Simulation summary

When 4H-SiC:N (P63mc, [N] = 1.0×10²¹ cm⁻³, 2.08% of Si sites) (periodic array of neutral dopants, site beside 4 C (hexagonal), at the undoped r2SCAN lattice, site symmetry 3m, no spin-orbit coupling) is calculated with LAK on r2SCAN geometries (remark: not checked against measurements; another form is close in energy, and other methods may prefer it; other states lie between the host-like edges), the computed Eg(doped) − Eg(undoped), taken between host-like band edges is 0.061 eV.